First-principles data

## CrNdGeO5 in Pbam
r2SCAN meta-GGA results
K_0: 187 GPa

## (H3O)NO3 in R-3
r2SCAN+rVV10 results
K_0: 15 GPa

## ThAgNSe in P4/nmm
r2SCAN meta-GGA results
K_0: 82 GPa

## delafossite ScAgO2 in R-3m
r2SCAN meta-GGA results
K_0: 137 GPa

## Cu3Ta7O19 (copper tantalum oxide) in P-1
r2SCAN+U results
K_0: 224 GPa

## PbSc2O2 (lead scandium oxide) in I4/mmm
r2SCAN meta-GGA results
K_0: 75 GPa

## NdTiNbO6 in P3
r2SCAN meta-GGA results
K_0: 148 GPa

## Cr2BaSi2O7 in Pnma
r2SCAN+U results
K_0: 90 GPa

## RbBiO2 (rubidium bismuth oxide) in C2/c
r2SCAN+rVV10 results
K_0: 32 GPa

## LiVAu6 in Fm-3m
r2SCAN meta-GGA results
K_0: 129 GPa

## NiFe2AlTe2 (nickel iron aluminum telluride) in P63/mmc
r2SCAN meta-GGA results
K_0: 36 GPa

## intermetallic LaCoSn in P4/nmm
r2SCAN meta-GGA results
K_0: 61 GPa

## MoO5P in Cc
r2SCAN+U results
K_0: 65 GPa

## Li10ZnP4 in P-43m
r2SCAN meta-GGA results
K_0: 47 GPa

## TiReC2 in P63/mmc
r2SCAN meta-GGA results
K_0: 332 GPa

## intermetallic OsInGa2 in P-421m
r2SCAN+rVV10 results
K_0: 129 GPa

## intermetallic Pt2HgIn3 in Pn-3m
r2SCAN+rVV10 results
K_0: 112 GPa

## Ca7Ge4Cl28 in P-1
r2SCAN+rVV10 results
K_0: 11 GPa

## Hf6AlO9N3 in R3
r2SCAN meta-GGA results
K_0: 226 GPa

## CuHg2GaTe4 (copper mercury gallium telluride) in I-42m
r2SCAN+rVV10 results
K_0: 49 GPa

## intermetallic Cs2Ba4Zn5Sn29 in R3
r2SCAN+rVV10 results
K_0: 43 GPa

## Gd3YO6 (gadolinium yttrium oxide) in Ia-3
r2SCAN meta-GGA results
K_0: 143 GPa

## Fr4SeCl2 in Cmmm
r2SCAN meta-GGA results
K_0: 6 GPa

## ErInO3 (erbium indium oxide) in Ibca
r2SCAN meta-GGA results
K_0: 163 GPa